r2SCAN shifted to the HSE06 gap with spin–orbit coupling predicts that U2AcK3O9 (P-3m1) has a n⊥c (λ = 589 nm) of 1.99 and a refractive index for 589 nm light polarised parallel to the c-axis of 2.00.
DFT-r2SCAN gives ZnCu3Y4 (Pmmm) a 450 nm reflectance of 37 %, a 550 nm reflectance of 40 %, a 633 nm reflectance of 44 % and a 650 nm reflectance of 46 %.
r2SCAN+rVV10 gives TaHSeS (R3m) a Ta 5d PDOS per atom integrated over occupied states of 3.8, a H 1s PDOS per atom integrated over occupied states of 1.0, a H 1s-band center vs. VBM (occupied states) of -6.30 eV, a Se 4p PDOS per atom integrated over occupied states of 4.3, a Se 4p-band center vs. VBM (occupied states) of -2.53 eV and a S 3p PDOS per atom integrated over occupied states of 4.4.
r2SCAN+U gives MoCrCa2O6 (P2_1/c) an EFG Vzz (Ca) of -2.53 ×10²¹ V/m², a (Vxx − Vyy)/Vzz at the Ca site of 0.35, a magnitude of the Ca quadrupole coupling constant of 2.49 MHz, a highest ν_NQR(Ca) of 0.527 MHz, an EFG Vzz (Cr) of 3.30 ×10²¹ V/m² and a (Vxx − Vyy)/Vzz at the Cr site of 0.15.